Simulation summary

Calculations on a pair made of N incorporated on the O sublattice and Zr incorporated on the Hf sublattice in HfO2 in #29 (charge 0, spin 1/2, on the O site with 3 Hf at a mean 2.10 Å, about C1 symmetry, nucleus: O with 4 Hf at 2.13 to 2.24 Å, 2.78 Å from the atom with the most spin) with DD-PBE0 on HSE06 geometries (remark: the electron may be partly the host's own) yield an isotropic hyperfine parameter a for ¹⁷O of -10.3 MHz, a ¹⁷O dipolar hyperfine coupling T (A∥ = a_iso + 2T) of -4.23 MHz, an e²qQ/h for ¹⁷O of -1.54 MHz and a net unpaired spin inside the atomic Voronoi polyhedron of 0.025 electrons.
With HSE06, we obtain for a pair made of Zn incorporated on the Al sublattice and an O vacancy in alpha-Al2O3 (charge 0, spin 1/2, about C1 symmetry, nucleus: O with 4 Al at 1.85 to 2.01 Å, 4.01 Å from the atom with the most spin) an isotropic hyperfine parameter a for ¹⁷O of -27.0 MHz, a ¹⁷O dipolar hyperfine coupling T (A∥ = a_iso + 2T) of -4.56 MHz, an e²qQ/h for ¹⁷O of 2.93 MHz, an asymmetry of the EFG tensor of 0.66, a net unpaired spin inside the atomic Voronoi polyhedron of 0.031 electrons and a PAW-sphere s spin population of the atom of 0.003 electrons.
With r2SCAN on HSE06 geometries, we obtain for Cr incorporated on the Zr sublattice in monoclinic O2Zr (charge 0, spin 1, about C1 symmetry, nucleus: O with 3 Zr at 2.06 to 2.15 Å, 2.8 Å from the atom with the most spin) (remark: in a test radical the isotropic part was over 25% off the all-electron value) an isotropic hyperfine parameter a for ¹⁷O of -2.85 MHz and a ¹⁷O dipolar hyperfine coupling T (A∥ = a_iso + 2T) of -1.14 MHz.
With DD-PBE0 on HSE06 geometries, we obtain for a pair made of Si incorporated on the Hf sublattice and an O vacancy in HfO4Zr in #7 (polar orthorhombic phase, Hf and Zr in alternate (001) planes, charge -1, spin 1/2, on the O site with 2 Hf and 1 Zr at a mean 2.11 Å, about C1 symmetry, nucleus: O with 2 Zr at 2.07 to 2.12 Å and 1 Hf at 2.13 Å, 2.77 Å from the atom with the most spin) an isotropic hyperfine parameter a for ¹⁷O of -26.9 MHz, a ¹⁷O dipolar hyperfine coupling T (A∥ = a_iso + 2T) of -2.96 MHz and a net unpaired spin inside the atomic Voronoi polyhedron of 0.031 electrons.